Calculated properties

| compound | symmetry | case | method | remark | result |
|---|---|---|---|---|---|
| monoclinic hafnium oxide | P21/c | bromine replacing oxygen, O site type: 3 × Hf at mean 2.08 Å, spin polarization 0 μB at q = +3 and 1 μB at q = +2 | r2SCAN | it has rearranged away from the named sites; one charge is never the lowest (negative U) | generalized coordinate change ΔQ, charge states +3/+2 6.54 amu^½ Å; largest atom displacement on changing charge state, +3/+2 0.52 Å |
| beta-silicon nitride | - | iron interstitial, total magnetic moment 2 μB for q = 0 and 3 μB for q = -1, metastable configuration at q = -1 | HSE06 | - | generalized coordinate change ΔQ, charge states 0/-1 3.60 amu^½ Å; largest atom displacement on changing charge state, 0/-1 0.53 Å |